Simulation summary

Q: What does transition-state theory on rev-vdW-DF2//r²SCAN+rVV10 give for (cyclopentadienyl)tris(dimethylamido)hafnium adsorbed on methylated a-SiO₂ (SiOCH model) with 2.8 Si-CH₃ and 1.4 OH per nm² (surface cell area 1.45 nm², p = 10 Pa) (remark: not checked against measurements; one patch of a glass that a learned potential made; the slab may have a lower form)?
A: The log10 of the equilibrium fractional coverage by the intact molecule at 250 °C, ignoring reactions is -7.6.